Simulation summary

| crystal | system | method | remark | result |
|---|---|---|---|---|
| amorphous InGaZnO_x (In/Ga/Zn molar ratio 2/3/1) | Ga atom (bonded to 4 O; 2.99 Å from the defect) at an O vacancy holding one H (charge -1; as H on metal; the missing O was bonded to 3 In; nearest metals In at 1.8 Å, In at 2.3 Å, In at 2.5 Å, Zn at 2.9 Å and Ga at 3.0 Å) | HSE06 on r²SCAN geometries | such values missed their lab check; a learned potential made the glass; metals trap two of the electrons, and in HSE06 such forms are almost never as stable as charge +1 | C_Q (e²qQ/h) of ⁷¹Ga 18.4 MHz |
| amorphous GaZnO_x (Ga/Zn = 2/1) | Ga atom (bonded to 5 O at 1.84 to 2.02 Å), quenched structure 7, no defects | r2SCAN meta-GGA | such values missed their lab check; a learned potential made the glass | C_Q (e²qQ/h) of ⁷¹Ga -17.4 MHz; electric field gradient asymmetry parameter 0.55 |
| amorphous In-Ga-Zn oxide (In:Ga:Zn = 1:4:1) | Ga atom (bonded to 5 O; 3.48 Å from the defect) at interstitial H (charge +1; as a hydroxyl; nearest metals Ga at 2.3 Å, Ga at 2.4 Å, Ga at 2.7 Å, Ga at 3.0 Å and Ga at 3.0 Å) | HSE06 on r²SCAN geometries | such values missed their lab check; a learned potential made the glass | C_Q (e²qQ/h) of ⁷¹Ga -11.1 MHz |
| amorphous form of Ga2O3 | Ga atom (bonded to 5 O; 2.42 Å from the defect) at interstitial H (charge +1; as a hydroxyl; nearest metals Ga at 2.4 Å, Ga at 2.4 Å, Ga at 2.6 Å, Ga at 2.7 Å and Ga at 3.4 Å) | r2SCAN meta-GGA | such values missed their lab check; a learned potential made the glass | C_Q (e²qQ/h) of ⁷¹Ga 15.3 MHz; electric field gradient asymmetry parameter 0.16 |